{"compound": "antifluorite dilithium oxide", "system": "pressure: 3 GPa", "expt.": "Li2O (Fm-3m) at ambient pressure: density = 2.013 g/cm³ (given as specific gravity); Li2O (fluorite, Fm-3m) at ambient pressure: a = 4.61 Å", "method": "r²SCAN", "unit cell dimension a [Å]": 4.526, "calculated density [g/cm³]": 2.140, "mean NN distance [Å]": 1.960, "shortest center-to-vertex distance in the Li coordination polyhedron [Å]": 1.960, "first-shell Li bond distance (max.) [Å]": 1.960, "ΔV/V [%]": -3.001}
{"compound": "MgS (magnesium monosulfide)", "space_group": "P6₃mc", "expt.": "MgS (cubic, Fm-3m): density = 2.68 g/cm³ (298 K)", "method": "PBE", "unit cell dimension a [Å]": 4.032, "c lattice constant [Å]": 19.65, "calculated density [g/cm³]": 2.030, "mean NN distance [Å]": 2.464}